Calculated properties

| crystal | symmetry | case | theory | remark | result |
|---|---|---|---|---|---|
| MgZnSe2 | P-6m2 | +1% uniaxial strain along [0001] | PET-MAD-S 1.6+D3(BJ) (machine-learned potential) | - | strain energy E_s 0.469 meV per atom; σ_uniaxial (tensile > 0) 0.612 GPa |
| cubic CuAg₇ | Fm3̄m | +2% biaxial strain in the (100) plane | GFN1-xTB (tight binding) | - | strain energy E_s 5.317 meV per atom; half-trace of the in-plane stress tensor (compression negative) 2.445 GPa |
| AgCr4MnSe8 | F-43m | -2.4% biaxial strain in the (001) plane | PET-OMat-S (machine-learned potential) | - | strain energy E_s 5.979 meV per atom; half-trace of the in-plane stress tensor (compression negative) -1.736 GPa |
| hexagonal UFeGa | P6̄2m | +2.4% uniaxial strain along [0001] | MACE-MPA-0 (machine-learned potential) | - | strain energy E_s 3.350 meV per atom; σ_uniaxial (tensile > 0) 2.768 GPa |
| SnS₂ | - | isolated sheet, -1.2% biaxial strain in its plane | PET-OMAD-S (machine-learned potential) | - | strain energy E_s 3.085 meV per atom; average in-plane stress (tensile positive) -1.107 N/m |
| Hf2ZrTiO8 | C2/m | +1.5% biaxial strain in the (001) plane | MACE-MPA-0 (machine-learned potential) | - | strain energy E_s 4.898 meV per atom; half-trace of the in-plane stress tensor (compression negative) 4.209 GPa |
| monoclinic In₆S₇ | P2₁/m | -0.75% biaxial strain in the (001) plane | r²SCAN | - | strain energy E_s 0.771 meV per atom; half-trace of the in-plane stress tensor (compression negative) -0.655 GPa |
| monoclinic Mo₅Cr | C2/m | +1% uniaxial strain along [010] | MACE-MPA-0 (machine-learned potential) | - | strain energy E_s 1.816 meV per atom; σ_uniaxial (tensile > 0) 3.849 GPa |
| rhombohedral Ga₃Al₅P₇As | R3m | +1.5% biaxial strain in the (0001) plane | GFN1-xTB (tight binding) | - | strain energy E_s 4.415 meV per atom; half-trace of the in-plane stress tensor (compression negative) 2.116 GPa |
| PdS2O5 | C2/c | +2.4% biaxial strain in the (010) plane | rev-vdW-DF2 | - | strain energy E_s 0.486 meV per atom; half-trace of the in-plane stress tensor (compression negative) 0.406 GPa |
| tetragonal Nb₅V₂ | I4/mmm | -3.6% biaxial strain in the (001) plane | r²SCAN | - | strain energy E_s 38.12 meV per atom; half-trace of the in-plane stress tensor (compression negative) -10.02 GPa |
| C10H8Br2F2Sb2Pt | P-1 | +2% biaxial strain in the (100) plane | r2SCAN+D3(BJ) | - | strain energy E_s 0.841 meV per atom; half-trace of the in-plane stress tensor (compression negative) 0.444 GPa |
| tetragonal PtPd₂Au | P4/mmm | +1% biaxial strain in the (001) plane | GGA-PBEsol | doubtful | strain energy E_s 1.397 meV per atom |
| orthorhombic Na₂CdBr₄ | Cmmm | -2.25% uniaxial strain along [001] | SevenNet-l3i5 (machine-learned potential) | - | strain energy E_s 1.347 meV per atom; σ_uniaxial (tensile > 0) -0.627 GPa |
| beta-Ge₃N₄ | - | +1% biaxial strain in the (11-20) plane | MACE-MPA-0+D3(BJ) (machine-learned potential) | - | strain energy E_s 2.075 meV per atom; half-trace of the in-plane stress tensor (compression negative) 2.731 GPa |
| CaV2O6 | C2/m | +1.2% biaxial strain in the (001) plane | GGA-PBEsol | - | strain energy E_s 0.752 meV per atom; half-trace of the in-plane stress tensor (compression negative) 0.957 GPa |
| monoclinic C₆I₆ | P2₁/c | -2.25% biaxial strain in the (001) plane | MACE-MPA-0+D3(BJ) (machine-learned potential) | - | strain energy E_s 1.090 meV per atom; half-trace of the in-plane stress tensor (compression negative) -0.333 GPa |
| FeCoPd6 | P4/mmm | -2.25% biaxial strain in the (001) plane, other dimensions held | PET-OMat-S (machine-learned potential) | - | strain energy E_s 13.64 meV per atom; half-trace of the in-plane stress tensor (compression negative) -6.479 GPa |
| trigonal Ru₂IrO₆ | P3̄m1 | +0.8% biaxial strain in the (0001) plane | MACE-MPA-0 (machine-learned potential) | - | strain energy E_s 1.401 meV per atom; half-trace of the in-plane stress tensor (compression negative) 2.827 GPa |
| monoclinic CoNi₇Si₂Ge₂ | Pm | -2% biaxial strain in the (010) plane | PET-OMat-S (machine-learned potential) | - | strain energy E_s 6.797 meV per atom; half-trace of the in-plane stress tensor (compression negative) -4.930 GPa |
| Pt5Cu | P-62m | +3.6% shear strain between [0001] and [1-100] | MACE-MPA-0 (machine-learned potential) | - | strain energy E_s 1.741 meV per atom; τ_shear 1.003 GPa |
| rhombohedral In₃Ga₄Sb₃As₄ | R3m | -1% biaxial strain in the (10-10) plane | GGA-PBEsol | - | strain energy E_s 2.010 meV per atom; half-trace of the in-plane stress tensor (compression negative) -1.123 GPa |
| rhombohedral TiPt₂Al₄ | R3̄m | -0.75% biaxial strain in the (11-20) plane | SevenNet-l3i5 (machine-learned potential) | - | strain energy E_s 1.082 meV per atom; half-trace of the in-plane stress tensor (compression negative) -1.459 GPa |
| tetragonal V₂Pd₃ | I4/mmm | +3% uniaxial strain along [110], other dimensions held | PET-MAD-S 1.6 (machine-learned potential) | - | strain energy E_s 9.541 meV per atom; σ_uniaxial (tensile > 0) 6.998 GPa |
| monoclinic In₅GaN₂As₄ | Cm | -3% biaxial strain in the (010) plane, other dimensions held | PET-OMAD-S (machine-learned potential) | - | strain energy E_s 20.95 meV per atom; half-trace of the in-plane stress tensor (compression negative) -5.175 GPa |
| orthorhombic SnSi₄Ge₅ | Imm2 | +6.75% shear strain between [100] and [001] | r²SCAN | - | strain energy E_s 21.89 meV per atom; τ_shear 4.557 GPa |
| monoclinic MgCdZn₂O₄ | Pm | +1% biaxial strain in the (010) plane | GGA-PBEsol | - | strain energy E_s 1.260 meV per atom; half-trace of the in-plane stress tensor (compression negative) 1.702 GPa |
| rhombohedral La₄Ti₃O₁₂ | R3̄ | +1.8% shear strain between [11-20] and [1-100] | r²SCAN | - | strain energy E_s 1.175 meV per atom; τ_shear 1.698 GPa |
| rhombohedral AgIn₂F₇ | R3̄m | -1.5% uniaxial strain along [0001] | r²SCAN | - | strain energy E_s 1.270 meV per atom; σ_uniaxial (tensile > 0) -1.678 GPa |
| Sc2TiNbGe2 | P-4m2 | +3% biaxial strain in the (001) plane | PET-OMAD-S (machine-learned potential) | - | strain energy E_s 18.54 meV per atom; half-trace of the in-plane stress tensor (compression negative) 5.218 GPa |
| stannite Cu2CdSnS4 | I-42m | +0.5% uniaxial strain along [100] | GGA-PBEsol | - | strain energy E_s 0.057 meV per atom; σ_uniaxial (tensile > 0) 0.210 GPa |
| Föppl-structure LiO | - | -1.5% biaxial strain in the (10-10) plane | PET-MAD-S 1.6 (machine-learned potential) | - | strain energy E_s 2.224 meV per atom; half-trace of the in-plane stress tensor (compression negative) -3.120 GPa |